compound; space group; method; result
MgSb2O4; P4_2/mbc, #135; phonons at Γ and the response to a field (r2SCAN); "static relative permittivity supplied to AMSET 9.1; effective polar optical phonon energy 51 meV"
Bi2Si3O9; P63/m; HSE06 hybrid DFT; theoretical energy band gap 5.03 eV